First-principles data

Within r2SCAN, Ti₆VNi₅ (space group P2/m, #10) is found to have a μ_V of -1.80 μ_B.
V₄Mn₃Rh (space group P4/mmm, #123) was studied in r2SCAN, where its μ_V equals 1.91 μ_B and its μ_Rh equals -0.17 μ_B.